First-principles data

PBEsol predicts that cadmium mercury zinc selenide (CdHg3ZnSe5) (Imm2) has a formation enthalpy of -0.4 eV per atom.
SOGGA11 predicts that Sn3Ge3Si2 (R3m) has a formation enthalpy of 0.1 eV per atom.
PBEsol predicts that Si2Ge3C (Imm2) has a formation enthalpy of 0.3 eV per atom.
HSE06 gives AgCu (P4/mmm) a formation enthalpy of 0.1 eV per atom.
rVV10 predicts that TlIn3H4O4 (P1) has a formation enthalpy of -0.7 eV per atom.
LDA predicts that TiCrSi3C5 (P3m1) has a formation enthalpy of 0.1 eV per atom.
PBEsol predicts that yttrium fluorosulfide (Pnma) has a formation enthalpy of -3.0 eV per atom.
MACE-MPA-0 (machine-learned potential) gives calcium magnesium telluride (CaMgTe2) (R-3m) a formation enthalpy of -1.2 eV per atom.